## a free-standing (001) film of 2 cation layers cut from tetragonal (P42/nmc) Hf0.5Zr0.5O2, indexed on a 3.6 × 3.6 × 5.2 Å cell, Hf and Zr in alternate planes, in-plane lattice relaxed, with areas as cut, bare, held to its symmetry
r²SCAN+rVV10 results
remark: not checked against measurements; keeps its phase only while its symmetry is held
lower principal in-plane strain from the bulk's lattice (positive if tensile): -8.70 %
higher principal in-plane strain from the bulk's lattice (positive if tensile): 9.66 %
energy gained by relaxing the in-plane lattice: 459.1 meV per cation

## a free-standing (100) film of 8 cation layers cut from polar orthorhombic (Pca21) ZrO2, polar axis c, in-plane lattice relaxed, with areas as cut, bare
r²SCAN+rVV10 results
remark: not checked against measurements; the film left that phase as it relaxed, and what it became depends on the search
lower principal in-plane strain from the bulk's lattice (positive if tensile): -5.31 %
higher principal in-plane strain from the bulk's lattice (positive if tensile): 6.81 %
energy gained by relaxing the in-plane lattice: 67.4 meV per cation